{"compound": "Be3ZnS3Se", "space_group": "R3m, #160", "method": "BEEF-vdW", "lowest zone-centre optic mode frequency (negative when imaginary) [cm^-1]": 52.52}
{"compound": "TiZn3", "space_group": "P63/mmc, #194", "method": "AM05", "DOS near E_F (about ±0.2 eV) [states/eV per atom]": 0.482}
{"compound": "Ti2TaGe", "space_group": "Fm-3m, #225", "method": "LAK", "DOS near E_F (about ±0.2 eV) [states/eV per atom]": 0.714, "⟨v_F⟩ [10⁵ m/s]": 3.529}
{"compound": "SrFe2SiP", "space_group": "I4mm, #107", "method": "vdW-DF-cx", "calculated energy gap [eV]": 0.00}